## rhombohedral gallium(II) sulfide [#166]
r2SCAN+rVV10 results
exfoliation energy (E_exf): 15.4 meV Å⁻²

## monoclinic Pb₂HgS₂I₂ [#12]
r2SCAN+rVV10 results
ρ: 6.93 g/cm3
formation energy ΔE_cp relative to the most competing phases: -2 meV/atom
cohesive energy: 2.87 eV atom⁻¹

## trigonal Na₈S₃ [#164]
PBEsol results
ρ: 1.61 g/cm3
density of states at the Fermi level: 0.12 per eV per atom

## tetragonal PdPtGa₄ [#123]
r2SCAN results
width of the photon-energy interval showing hyperbolic behaviour: 0.00 eV
metric chroma (C*): 26
L* value: 86
red–green coordinate a*: 2
CIE 1976 colour parameter b*: 26
lowest of the three principal plasma energies: 8.29 eV